Formula  System  Method  Remark  Removal energy at the easiest site found, with any ligands taken from the surface [eV]
aluminum (100) surface, bare before adsorption, with 9.4 × 10¹⁴ O atoms/cm² adsorbed  removal of one surface atom as Al(g), surface area of 1.27 nm² per cell  rev-vdW-DF2//r2SCAN+rVV10  not checked against measurements; a rebuilt layer, which a real surface needn't reach; an upper bound  4.59